HSEsol gives a (010) slab of Rb₂AgTaS₄ (space group Fddd, No. 70) (10.1 Å slab) an EA of 2.88 eV.
optB88-vdW gives a slab model of the (001) surface of TlCO₂H (~9 Å thick, outermost O replaced by Se) an EA of 3.63 eV.